Calculated properties

| Compound | Space group | Case | Functional | Remark | Result |
|---|---|---|---|---|---|
| the Mo adatom on Mo/Si-terminated C11b MoSi2(110) | - | ideal cut | r²SCAN | not checked against measurements; its lowest form is Mo on Si's site plus Si adatom; uses lower magnetic states in which it wasn't relaxed; this ideal face wouldn't be stable in equilibrium | Vineyard hopping prefactor ν across [$\bar{1}$10] 12 THz; magnitude of the imaginary frequency at the saddle point, across [$\bar{1}$10] 1.9 THz |
| Ir adatom on the (210) surface of fcc Ir | - | non-reconstructed surface | r²SCAN | not checked against measurements; this ideal face wouldn't be stable in equilibrium | Vineyard hopping prefactor ν across [001] 18 THz; magnitude of the imaginary frequency at the saddle point, across [001] 0.7 THz |
| hexagonal Pd$_2$Si (dipalladium silicide) | P$\bar{6}$2m, no. 189 | missing Pd atom | r²SCAN | not checked against measurements; the vibrations may not be converged with the k-points; the crystal distorts easily, so it may depend on the cell; may be far off, as the crystal is nearly unstable | attempt frequency ν* along the c axis (Vineyard) 0.23 THz |